First-principles data

compound, space group, method, result, observed
BaSmCuS3, Cmcm, DFT (PBE), crystallographic density Dx 5.13 g/cm^3, -
AgCrO4, C2/c, r2SCAN+U, crystallographic density Dx 3.82 g/cm^3; decomposition energy (negative if stable) 66 meV per atom, -
LiPaN2, I4_1/amd, DFT (r2SCAN), crystallographic density Dx 7.93 g/cm^3; decomposition energy (negative if stable) -194 meV per atom; atomization energy per atom 5.99 eV/atom, -
RhAl3, P6_3/mmc, DFT (r2SCAN), crystallographic density Dx 5.03 g/cm^3; decomposition energy (negative if stable) 3 meV per atom; atomization energy per atom 4.75 eV/atom; electronic DOS g(EF) 0.17 per eV per atom, -
CsCaI3, P6_3/mmc, r2SCAN+rVV10, crystallographic density Dx 4.04 g/cm^3; atomization energy per atom 3.30 eV/atom, CsCaI3 (Pnma): density = 4.1 g/cm³ (single crystal)
EuIrCu, Imma, DFT (PBE), crystallographic density Dx 12.53 g/cm^3; decomposition energy (negative if stable) -13 meV per atom; atomization energy per atom 4.63 eV/atom; electronic DOS g(EF) 1.23 per eV per atom, -
LiSr5Si2Bi, Imm2, DFT (r2SCAN), crystallographic density Dx 3.50 g/cm^3; atomization energy per atom 3.04 eV/atom, -
AgAlTe2, Pna21, DFT (r2SCAN), crystallographic density Dx 5.26 g/cm^3; decomposition energy (negative if stable) -35 meV per atom; atomization energy per atom 3.19 eV/atom, -
Nb5C3Te4, P-3m1, DFT (PBE), crystallographic density Dx 6.94 g/cm^3; decomposition energy (negative if stable) 30 meV per atom; atomization energy per atom 6.19 eV/atom; electronic DOS g(EF) 0.23 per eV per atom, -
KBaBi, P6_3/mmc, r2SCAN+rVV10, crystallographic density Dx 5.34 g/cm^3; decomposition energy (negative if stable) -62 meV per atom; atomization energy per atom 2.84 eV/atom, -
AgAlS2, P3m1, r2SCAN+rVV10, crystallographic density Dx 4.56 g/cm^3; decomposition energy (negative if stable) 54 meV per atom; atomization energy per atom 4.11 eV/atom, "AgAlS2 (chalcopyrite, I-42d): density = 3.94 g/cm³"
Gd3B2N4, Immm, DFT (r2SCAN), crystallographic density Dx 8.19 g/cm^3; decomposition energy (negative if stable) 4 meV per atom; atomization energy per atom 6.40 eV/atom; electronic DOS g(EF) 0.11 per eV per atom, -
Tl4I3Br, Im-3m, r2SCAN+rVV10, crystallographic density Dx 7.52 g/cm^3; decomposition energy (negative if stable) 18 meV per atom; atomization energy per atom 2.67 eV/atom, -
Ti2OsIr, P4/mmm, DFT (r2SCAN), crystallographic density Dx 13.49 g/cm^3; decomposition energy (negative if stable) 36 meV per atom; atomization energy per atom 6.99 eV/atom; electronic DOS g(EF) 0.63 per eV per atom, -
YZr3N4, P4/mmm, DFT (r2SCAN), crystallographic density Dx 6.89 g/cm^3; atomization energy per atom 6.96 eV/atom; electronic DOS g(EF) 0.27 per eV per atom, -
pure-silica chabazite (SiO2), -, DFT (r2SCAN), crystallographic density Dx 1.51 g/cm^3; atomization energy per atom 6.45 eV/atom, "SiO2 (α): density = 2.6 g/cm³; SiO2 (α-quartz, P3121): cohesive energy = 6.3861 eV per atom (0 K)"
KMg4Sb3, P4/mmm, DFT (PBE), crystallographic density Dx 3.35 g/cm^3; atomization energy per atom 2.34 eV/atom, -
KNi3Be2Sb2, R-3m, r2SCAN+rVV10, crystallographic density Dx 5.89 g/cm^3; decomposition energy (negative if stable) 70 meV per atom; atomization energy per atom 4.00 eV/atom; electronic DOS g(EF) 0.47 per eV per atom, -
CrMoCl6, R3, r2SCAN+rVV10, crystallographic density Dx 3.23 g/cm^3; decomposition energy (negative if stable) 8 meV per atom; atomization energy per atom 3.62 eV/atom, -
SrMgSiSe4, I-4, DFT (PBE), crystallographic density Dx 3.92 g/cm^3; atomization energy per atom 3.73 eV/atom, -
Gd6MnBi2, P-62m, DFT (r2SCAN), crystallographic density Dx 8.74 g/cm^3; decomposition energy (negative if stable) -75 meV per atom; atomization energy per atom 4.17 eV/atom; electronic DOS g(EF) 0.38 per eV per atom, -
Zr3Ru, I-42m, DFT (r2SCAN), crystallographic density Dx 7.57 g/cm^3; decomposition energy (negative if stable) 57 meV per atom; atomization energy per atom 6.14 eV/atom; electronic DOS g(EF) 1.17 per eV per atom, -
S3O4F6, Cm, r2SCAN+D4, crystallographic density Dx 2.47 g/cm^3; decomposition energy (negative if stable) 183 meV per atom, -
MnO, P63/m, r2SCAN+U, crystallographic density Dx 3.68 g/cm^3; decomposition energy (negative if stable) 101 meV per atom, "MnO (cubic, Fm-3m): density = 5.37 g/cm³ (298 K)"